Computed values

## InGaZnO₄ quenched into the amorphous state at 270 K ps⁻¹, In atom (bonded to 5 O; 3.98 Å from the defect) at an O vacancy holding one H (charge +1; as H on metal; the missing O was bonded to 2 In and 1 Zn; nearest metals Zn at 1.9 Å, In at 2.1 Å, In at 2.3 Å, Ga at 3.2 Å and Ga at 3.3 Å)
DFT-r2SCAN results
remark: such values missed their lab check, which had only other elements; a learned potential made the glass
indium-115 quadrupolar coupling C_Q: 194 MHz
quadrupole asymmetry parameter η: 0.71